{"formula": "cubic MgPtCuIn", "sg": "F4̄3m", "case": "(110) facet, thickness t = 9.0 Å", "xc": "HSE06", "remark": "doubtful", "density of states within about 0.2 eV of the Fermi level [states/eV per atom]": 0.222}
{"formula": "Sc4S5Se", "sg": "C2/m", "xc": "N12-SX", "theoretical band gap [eV]": 1.03}